First-principles data

At the r²SCAN+rVV10 level, Rb10Se4S (I4/m) shows a conduction-band effective mass of 0.34 m_0.
According to r²SCAN+rVV10, C16H12N8Zn (C2/c) has a conduction-band effective mass of 23.00 m_0.
At the r²SCAN+rVV10 level, C12H8N4NiO2 (P21/c) shows a conduction-band effective mass of 4.40 m_0.
According to r2SCAN, TlUSbO₆ (Imma) has a conduction-band effective mass of 21.00 m_0.
According to r2SCAN, Sc₂TiO₅ (Cmc2₁) has a conduction-band effective mass of 3.30 m_0.
According to r²SCAN+rVV10, MnS₂ (P2₁/m) has a conduction-band effective mass of 0.91 m_0.
At the r2SCAN level, TlAsF₄ (C2) shows a conduction-band effective mass of 1.40 m_0.
At the r²SCAN+U level, Ra₂NbVO₆ (I4/mmm) shows a conduction-band effective mass of 0.69 m_0.
According to r²SCAN+rVV10, CuI₂Cl (P2₁/m) has a conduction-band effective mass of 2.00 m_0.
According to r²SCAN+rVV10, SbAsP₂ (Cm) has a conduction-band effective mass of 0.28 m_0.
According to r²SCAN+rVV10, C₁₄H₁₂CdO₈S (P2/c) has a conduction-band effective mass of 6.00 m_0.
At the r²SCAN+U+rVV10 level, Cu₂FeCl₆ (P1̄) shows a conduction-band effective mass of 11.00 m_0.
According to r²SCAN+rVV10, KInO (C2/m) has a conduction-band effective mass of 0.46 m_0.
At the r²SCAN+rVV10 level, GeTeSe (P1) shows a conduction-band effective mass of 0.85 m_0.
According to r²SCAN+U, LaCr₂AmO₆ (Pmc2₁) has a conduction-band effective mass of 17.00 m_0.
At the r2SCAN level, KCrOsO6 (P312) shows a conduction-band effective mass of 8.70 m_0.